First-principles data

Within r²SCAN+rVV10, Ba3AsS (P2_1/m) is found to have a C46 of -0.5 GPa. Within DFT-r2SCAN, IrPtSb4 (P2_1/c) is found to have a calculated energy gap including spin-orbit interaction of 0.00 eV. Within r²SCAN with spin–orbit coupling, MnNiIr2 (I-4m2) is found to have a m_orb(Mn) for M ∥ c of 0.079 μ_B and a Mn orbital moment for magnetization along the a axis of 0.067 μ_B. Within DFT-HSE06, K2Mg(SO4)2·2H2O (P-1) is found to have a calculated energy gap of 7.3 eV. Within DFT-r2SCAN, Na4Ce3InS8 (R-3m) is found to have a ΔH_f of -1.8 eV per atom. Sm2Co3Ga9 (Cmcm) was studied in DFT-r2SCAN, where its number of electrons in occupied 4p states per Ga atom equals 2.1 and its band center ε_4p − E_F of occupied Ga states equals -3.58 eV. Sr4Fe3O10 (P-1) was studied in r²SCAN+U shifted to the HSE06 gap, where its n(0) equals 3.07, its ε_inf equals 9.44, its RI at 589 nm equals 1.88, its long-wavelength refractive-index anisotropy equals 0.745, its birefringence Δn at 589 nm equals 1.175 and its threshold energy for direct absorption of 1 per micrometer equals 0.90 eV. Within r²SCAN+rVV10, Na2CaPbBr6 (R3) is found to have a V_zz(Ca) of 0.157 ×10²¹ V/m², a η of the EFG at Ca of 0.00, an absolute value of eQV_zz/h at the calcium nucleus of 0.155 MHz, a highest nuclear quadrupole resonance frequency of calcium of 0.033 MHz, a V_zz(Pb) of 2.10 ×10²¹ V/m² and a η of the EFG at Pb of 0.00. BaMgVF7 (P21/c) was studied in r²SCAN+U, where its energy separation to the next valence band of the same spin equals 0.00 eV and its energy distance to the opposite-spin VBM equals 2.76 eV. Rb3CeU2Se6 (C2/m) was studied in r²SCAN+rVV10, where its magnetisation μ_0M equals 0.21 T. Sc5Sn3Se (P6_3/mcm) was studied in DFT-r2SCAN, where its real part ε_1 of the complex permittivity for 633 nm light equals 5.0 and its imaginary part of the dielectric constant at a wavelength of 633 nm equals 20. Within r²SCAN+rVV10, RbSrAcCl6 (P-31c) is found to have an absolute value of eQV_zz/h at the strontium nucleus of 14.4 MHz, a highest nuclear quadrupole resonance frequency of strontium of 2.40 MHz, a V_zz(Ac) of 12.3 ×10²¹ V/m², a η of the EFG at Ac of 0.00, a V_zz(Cl) of -2.26 ×10²¹ V/m² and a η of the EFG at Cl of 0.49.